Computed values

compound	space group	method	remark	result	measured
anti-K2NiF4-type K₄OBr₂	-	vdW-DF-cx	-	density 2.53 g/cm³; energy above competing phases 0 meV/atom	-
SrSeO3	Pnma	DFT-r2SCAN	-	energy of formation -2.00 eV per atom	SrSeO3 (phase not stated): formation enthalpy -250.4 kcal/mol (298 K)
ScVIr5P2	P4/mmm	DFT-PBEsol	the magnetic order is undecided	net moment 0.03 μB per atom	-
sodium orthotantalate (Na₃TaO₄)	I4̄3m	DFT-r2SCAN	-	volume 12.1 Å³ per atom	-
Be₂B₃P₇O₂₄	P2	r2SCAN+rVV10	without LO-TO splitting	top optical phonon 1314 cm⁻¹	-
sodium tin iodide (Na₇Sn₂I₁₁)	C2/m	DFT-r2SCAN	-	energy of formation -1.18 eV per atom	-
bismuth magnesium niobium oxide (Bi₄MgNb₂O₁₂)	I4/mmm	DFT-r2SCAN	-	calculated least direct gap 2.26 eV	-
La4AsP3	Pm-3m	r2SCAN+rVV10	-	volume 28.1 Å³ per atom	-